| formula | symmetry | case | theory | remark | result |
|---|---|---|---|---|---|
| wurtzite GaN | P63mc | Al on Ga's site next to a vacancy of Ga, net spin 1 μB at charge -2 and 0 μB at charge -3 | DFT (r2SCAN) | such barriers missed their lab check, and real ones can be far lower | classical e⁻ capture barrier (CCD curve crossing, q_initial = -2) 0.01 eV; Eb (Marcus), electron capture, q = -2 0.03 eV; nonradiative hole capture barrier in the Marcus approximation, charge state -3 before capture 1.03 eV |
| HfZrO4 | No. 7 | sulfur-for-oxygen substitution, on the O site with 2 Hf + 2 Zr neighbours at a mean 2.19 Å, net spin 1 μB at charge +5 and 0 μB at charge +4, in a metastable form at charge +4 | hybrid DFT (HSE06) | it has rearranged away from the named sites; one charge is never the lowest (negative U); an unsure charge correction; one vibration describes it poorly; a lower structure may be missing; such barriers missed their lab check, and real ones can be far lower | classical e⁻ capture barrier (CCD curve crossing, q_initial = +5) 2.28 eV; Eb (Marcus), electron capture, q = +5 0.92 eV |
| α-Al2O3 | - | silver-for-aluminum substitution, net spin 2 μB at charge 0 and 1 μB at charge -1 | hybrid DFT (HSE06) | the carrier changes its orbital on the way; such barriers missed their lab check, and real ones can be far lower | classical hole trapping barrier from configuration-coordinate potential energy curves, defect charge -1 before capture 0.86 eV; nonradiative hole capture barrier in the Marcus approximation, charge state -1 before capture 0.65 eV |
| m-ZrO2 | - | lead-for-zirconium substitution, net spin 0 μB at charge 0 and 1 μB at charge -1 | DD-r2SCAN | one charge is never the lowest (negative U); the host also self-traps holes; such barriers missed their lab check, and real ones can be far lower | classical hole trapping barrier from configuration-coordinate potential energy curves, defect charge -1 before capture 1.63 eV; nonradiative hole capture barrier in the Marcus approximation, charge state -1 before capture 1.26 eV |
| ZrSiO4 | I41/amd | vacancy of Si, net spin 1 μB at charge -1 and 0 μB at charge -2, in a metastable form at charge -2 | hybrid DFT (HSE06) | one charge is never the lowest (negative U); one vibration describes it poorly; from an extrapolated curve; such barriers missed their lab check, and real ones can be far lower | classical hole trapping barrier from configuration-coordinate potential energy curves, defect charge -2 before capture 0.98 eV |
| diamond cubic Si | - | bismuth–selenium defect pair (Bi_Si–Se_Si), net spin 0 μB at charge +1 and 1 μB at charge 0 | hybrid DFT (HSE06) | it has rearranged away from the named sites; from an extrapolated curve; such barriers missed their lab check, and real ones can be far lower | classical e⁻ capture barrier (CCD curve crossing, q_initial = +1) 0.05 eV |
| monoclinic HfO2 | - | nitrogen–nitrogen defect pair (N_O–N_O), on the O site with 3 Hf neighbours at a mean 2.08 Å and the O site with 3 Hf neighbours at a mean 2.08 Å, net spin 1 μB at charge +1 and 0 μB at charge 0 | hybrid DFT (HSE06) | it has rearranged away from the named sites; one charge is never the lowest (negative U); the host also self-traps holes; from an extrapolated curve; such barriers missed their lab check, and real ones can be far lower | classical hole trapping barrier from configuration-coordinate potential energy curves, defect charge 0 before capture 0.38 eV |
| 4H-SiC | No. 186 | silicon–hydrogen defect pair (Si_C–H_i), on the hexagonal site of C, net spin 0 μB at charge +1 and 1 μB at charge 0, in a metastable form at charge +1 | hybrid DFT (HSE06) | one charge is never the lowest (negative U); one vibration describes it poorly; such barriers missed their lab check, and real ones can be far lower | classical hole trapping barrier from configuration-coordinate potential energy curves, defect charge 0 before capture 1.27 eV |
| quartz (SiO2) | No. 154 | hafnium–fluorine defect pair (Hf_Si–F_i), net spin 1 μB at charge 0 and 0 μB at charge -1, in a metastable form at charge 0 | HISS | from an extrapolated curve; such barriers missed their lab check, and real ones can be far lower | classical hole trapping barrier from configuration-coordinate potential energy curves, defect charge -1 before capture 0.08 eV |